Computed values

Task: estimate the RPBE//rev-vdW-DF2 result for the dissociation of adsorbed N$_2$H$_4$ into 2 adsorbed NH$_2$ on Ru(0001) at a Cp precoverage of 1.9 nm⁻² (slab cell with a surface area of 1.59 nm²) (remark: the clean surface's cell may differ in width).
Answer: energy of the transition state less that on the clean surface, both relative to the gas 0.58 eV

Q: What does rev-vdW-DF2 give for the reaction MoCl5* → MoCl4* + Cl* on Mo(110) precovered with 3.6 CH3 per nm² (1.12 nm² cell) (remark: this method missed its lab check on clean surfaces' barriers; the saddle has no imaginary mode on a rigid slab; the layer rearranges into a higher form than its reference, and a lower one may exist; the clean surface's value is doubtful)?
A: The energy of the transition state less that on the clean surface, both relative to the gas is 0.40 eV.